PBEsol on r2SCAN geometries predicts that Hf solute in cubic Mo (Im-3m, #229) (remark: the same calculation in r2SCAN missed its lab check on differences between solutes) has a Q_vac (equilibrium, from the most stable site) of 4.22 eV.

RPBE on r2SCAN geometries predicts that Ru solute in cubic W (Im-3m, #229) (remark: the same calculation in r2SCAN missed its lab check on differences between solutes) has a Q_vac (equilibrium, from the most stable site) of 4.35 eV.

RPBE on r2SCAN geometries gives Ru solute in cubic Rh (Fm-3m, #225) (remark: the same calculation in r2SCAN missed its lab check on differences between solutes) a Q_vac (equilibrium, from the most stable site) of 3.76 eV.

PBEsol on r2SCAN geometries gives Ti solute in cubic Cu (Fm-3m, #225) (remark: the same calculation in r2SCAN missed its lab check on differences between solutes) a Q_vac (equilibrium, from the most stable site) of 1.94 eV.

PBEsol on r2SCAN geometries gives Li solute in cubic Ir (Fm-3m, #225) (remark: the same calculation in r2SCAN missed its lab check on differences between solutes) a Q_vac (equilibrium, from the most stable site) of 4.44 eV.

RPBE on r2SCAN geometries gives Ni solute in hexagonal Re (P63/mmc, #194) (remark: the same calculation in r2SCAN missed its lab check on differences between solutes) a Q_vac (equilibrium, from the most stable site) of 4.84 eV.

r2SCAN predicts that Co solute in hexagonal Ti (P63/mmc, #194) (remark: this method missed its lab check on differences between solutes; this route is in doubt) has a Q_vac (equilibrium, from the most stable site) of 2.98 eV.

PBEsol on r2SCAN geometries gives Si solute in hexagonal Ru (P63/mmc, #194) (remark: the same calculation in r2SCAN missed its lab check on differences between solutes) a Q_vac (equilibrium, from the most stable site) of 4.56 eV.